r2SCAN run on amorphous InGaZnO_x (In/Ga/Zn molar ratio 5/1/6), Zn atom (bonded to 4 O; 3.64 Å from the defect) at an O vacancy (charge 0; the missing O was bonded to 1 In, 1 Ga and 2 Zn; nearest metals Ga at 1.4 Å, Zn at 1.6 Å, Zn at 1.7 Å, In at 2.7 Å and Zn at 3.3 Å) (remark: not checked against measurements; a learned potential made the glass; with the core hole its sign may differ) finished: initial-state Zn 1s binding-energy shift (relative to its element's mean in the defect-free film) = 0.22 eV, initial-state Zn 1s binding-energy shift (relative to the same atom without the defect) = 0.01 eV
r2SCAN+rVV10 run on CoSi₂(111) (Si/Co/Si trilayer termination) + 16.4 Cl/nm² (adsorbed on the bare surface), 1.10 nm² supercell (remark: a rebuilt layer, which a real surface needn't reach; from a provisional projection; r2SCAN+rVV10's magnetism here may be an artefact) finished: mean ICOHP of the intact back bonds to Co before the modification (surface Si bonded to 1 Cl of the added atoms) = -2.43 eV, mean ICOHP of the intact back bonds to Co after the modification (surface Si bonded to 1 Cl of the added atoms) = -1.83 eV
optB86b-vdW on r2SCAN geometries run on OsAl [Pm-3m], Au migration by the vacancy mechanism, on Al's site, paired with a vacancy of Al (remark: not checked against measurements; a lower, disordered structure isn't counted; in the lowest pair an atom of Os has filled the Al vacancy and left its own site empty) finished: solute-vacancy binding energy (positive if they attract) = 0.62 eV
r2SCAN+rVV10 run on β-Si₃N₄(0001) (OH: 6.0 nm⁻², NH: 6.0 nm⁻²), etch step (*N)2(*NH)Si(OH) + HF(g) + H2O(g) → (*N)2(*NH)SiF + H2O(g) + H2O(g) (HF replacing OH, with H2O as the proton's relay), cell area 1.50 nm² (remark: one edge is a state of the slab's back; the surface is metastable, as it has a lower form) finished: highest occupied level of the slab (before the step, relative to vacuum) = -6.62 eV, lowest unoccupied level of the slab (before the step, relative to vacuum) = -1.99 eV, highest occupied level of the slab (after the step, with any gaseous product gone, relative to vacuum) = -6.57 eV, lowest unoccupied level of the slab (after the step, with any gaseous product gone, relative to vacuum) = -1.94 eV
r2SCAN run on 4H-SiC, sulfur-carbon pair (S_C–C_Si), 4H polytype, charge 0, on the C site with 4 Si at 1.88 to 1.90 Å and the Si site with 4 C at 1.88 to 1.89 Å, atom: Si with 3 C at 1.85 Å and 1 S at 2.14 Å, 2.1 Å from the defect finished: Bader charge of Si (ground state) = 2.72 e, change in the Bader charge of Si (from the perfect crystal) = -0.01 e
r2SCAN+rVV10 run on ZnS(110) (B3 structure) with a partially dissociated H₂S layer (1:1 with surface Zn, one-third present as SH + H), band of the Mo-O stretch of O bonded to Mo (the lower in wavenumber of 2 such; one mode per cell) at the reacting site after the step S-H* + MoO2Cl2 → S-MoO2Cl* + HCl, 1.2 nm² surface cell (remark: not checked against measurements; the product may have lower forms) finished: infrared intensity (per cell, field normal to the surface) = 12 km/mol
RPBE run on Si-segregated Cu(111)/wz-AlN(0001) coincidence interface, Al-terminated, one impurity atom per 0.72 nm², near-coincidence match of 13:9 surface cells, in-plane rotation 13.9°, misfit accommodated by straining AlN -2.2% and -2.2% (remark: not checked against measurements; an idealized interface, with no sites tried inside the AlN) finished: segregation energy from a substitutional site in bulk Cu (negative if bound) (most stable site) = -0.24 eV
PBEsol on HSE06 geometries run on sapphire (Al₂O₃), iridium incorporated on the aluminum sublattice (Ir_Al), charge +3, spin 3/2, about C3 symmetry, nucleus: Ir with 6 O at 1.87 to 1.94 Å, part of the defect and with the most spin (remark: transition-metal guests' couplings missed their lab check; much of the isotropic part may be the PAW potential's error; the PAW potential made test molecules' isotropic parts too large; the orbital term is left out, and may be large; the isotropic part lacks core polarization) finished: isotropic ¹⁹³Ir hyperfine coupling a = -44.4 MHz
r2SCAN on r2SCAN+rVV10 geometries run on unsupported (011) nanosheet comprising 4 cationic layers of orthorhombic Pca21-ZrO₂, P along [001], double-sided H₂O adsorption (3 per face) with 1 H⁺ removed at P+ and re-adsorbed at P−, all per 38 Å² cell (remark: not checked against measurements) finished: surface energy (mean of both faces, relative to the crystal and free H2O at 0 K) = -0.2 J/m2, energy relative to the bulk monoclinic (P21/c) phase and free H2O at 0 K = -58.1 meV per cation
r2SCAN on HSE06 geometries run on zincite (ZnO), nitrogen-copper pair (N_O–Cu_Zn), charge +3, spin 1/2, about Cs symmetry, nucleus: Cu with 2 O at 1.81 Å and 1 N at 1.88 Å, part of the defect, 1.88 Å from the atom with the most spin (remark: transition-metal guests' couplings missed their lab check; may be spin-contaminated; the orbital term is left out, and may be large) finished: axial ⁶³Cu hyperfine coupling b (A∥ = a + 2b) = 56.7 MHz
rev-vdW-DF2 run on bare Ni(111), band of the Mo-Cl stretch of Cl bonded to Mo (one mode per cell) at the reacting site after the step MoO2Cl2 → MoO2Cl* + Cl*, 0.8 nm² cell (remark: such values missed their lab check in r2SCAN+rVV10; the product may have lower forms) finished: harmonic wavenumber = 404 cm-1
HSE06 run on monoclinic HfO₂ [P2₁/c], zirconium-tungsten pair (Zr_Hf–W_Hf), charge 0, spin 1, about C1 symmetry, nucleus: O with 1 Zr at 2.04 Å, 1 W at 2.05 Å and 1 Hf at 2.11 Å, 2.05 Å from the atom with the most spin finished: isotropic ¹⁷O hyperfine coupling a = 2.38 MHz, axial ¹⁷O hyperfine coupling b (A∥ = a + 2b) = -2.87 MHz, quadrupole coupling eQVzz/h of ¹⁷O = -2.86 MHz, field-gradient asymmetry η = 0.26, net spin on the atom (in its Voronoi cell) = 0.084 electrons, net s spin on the atom (in its PAW sphere) = -0.001 electrons
r2SCAN run on Ni₃Si [Pm3̄m], yttrium incorporated on the silicon sublattice (Y_Si), element-rich limits at μ_i = μ_i(pure element) or where a vacancy formation energy reaches zero, other compounds neglected (remark: not checked against measurements) finished: solution energy (Ni-rich, Y from bulk Y) = 0.49 eV, solution energy (Si-rich, Y from bulk Y) = 2.23 eV
RPBE//rev-vdW-DF2 run on reaction Ni(CH2CHCH2)(Cp)* → Ni(CH2CHCH)(Cp)* + H* on Ni-terminated δ-Ni2Si(100) (axes b < a < c) precovered with 5.7 CH3 per nm², supercell area of 1.05 nm² (remark: the layer rearranges into a higher form than its reference, and a lower one may exist) finished: energy of the transition state relative to the gas-phase reactant = 2.39 eV
optB86b-vdW on r2SCAN geometries run on TaN [P6̄2m], vacancy-mediated migration of cobalt, Ta-site species + V_Ta pair, chemical-potential range cut off by elemental precipitation or spontaneous vacancies, stability against other compounds not imposed (remark: the same calculation in r2SCAN missed its lab check; may not be converged with the cell's size; a lower path may be missing; diffusion in real samples may be far faster) finished: activation energy of diffusion with equilibrium vacancies (Ta-rich) = 6.43 eV, activation energy of diffusion with equilibrium vacancies (N-rich) = 3.75 eV
rev-vdW-DF2//r2SCAN+rVV10 run on initially bare Mo(211), after adsorbing 16.5 N per nm², removal of one surface atom as Mo(g), 0.97 nm² cell (remark: not checked against measurements; a rebuilt layer, which a real surface needn't reach; an upper bound; its electronic state is in doubt; r2SCAN+rVV10's magnetism here may be an artefact) finished: removal energy (at the easiest site found, with any ligands taken from the surface) = 7.54 eV
ωB97M-V//ωB97X-D3(BJ) run on gas-phase reaction of MoOCl₄ with CH₃C(O)OH giving MoO(CH₃C(O)O)Cl₃ and HCl (remark: this method missed its lab check on activation energies; the saddle lies below the separated products) finished: activation enthalpy at 298 K (from separated reactants, singlet path) = -16.5 kJ/mol
CCSD(T)//ωB97X-D3(BJ) run on gas-phase dissociation TaCl3(NMe2) → TaCl2(NMe2) + Cl (remark: not checked against measurements; a ground state's spin is unsure) finished: bond dissociation energy at 0 K = 4.52 eV
HSE06-D3(BJ) on r2SCAN+rVV10 geometries run on parallel bilayer of H-WTe2 in AbA AbA stacking, stacking sequence read from the bottom up, capital letters denote anions (remark: not checked against measurements; sensitive to the layer spacing, which this method didn't relax) finished: energy relative to AbA BcB stacking = 182.57 meV per unit cell
LC-ωPBE-D3(BJ)/SMD//B3LYP-D4 run on water-induced Si–O bond rupture in a low-κ organosilicate modeled as a Si(CH₃)₂F-OSiH₃ cluster in aqueous solution, associative mechanism, in pure water, 3 extra water molecules treated explicitly (remark: this method missed its lab check; no saddle was found, so a constrained structure stands in for it; in ωB97M-V/SMD it lies below a neighboring minimum, so is no barrier from that side) finished: Gibbs energy of the first transition state relative to the separated reactants (Si-O forms, 25 °C) = 87.3 kJ/mol
RPBE run on Co [P63/mmc], He trapped at a vacancy, ferromagnetic, He next to 12 Co finished: Bader charge of He = -0.11 e, Bader volume of He = 5.1 Å³, magnetic moment of He = 0.01 μB, change in total magnetic moment from the perfect crystal = -1.3 μB
PBEsol run on Pca2₁ HfO₂ with Al on 6.25% and W on 3.12% of the cation sites, 0 GPa, Hf₂₉Al₂WO₆₄ quasirandom supercell, single configuration (remark: not checked against measurements) finished: lattice constant a = 5.233 Å, lattice constant b = 4.985 Å, lattice constant c = 5.023 Å
HSE06 run on wurtzite AlN [P63mc], Ge on Al's site next to Ti on Al's site, charge -1, spin 1/2, about Cs symmetry, nucleus: Al with 4 N at 1.80 to 1.91 Å, 3.05 Å from the atom with the most spin, mean of 2 alike (remark: the isotropic part lacks core polarization) finished: isotropic ²⁷Al hyperfine coupling a = -1.64 MHz, axial ²⁷Al hyperfine coupling b (A∥ = a + 2b) = 0.57 MHz
TASK run on Ge dangling bond back-bonded to three O atoms near the GeO₂/Ge(111) interface, 5.9 angstroms inside the GeO₂ (amorphous) from interface 2 (remark: one site in one model; its depth differs with its charge; the same calculation in HSE06 missed its lab check) finished: effective correlation energy U (charge 0) = 0.29 eV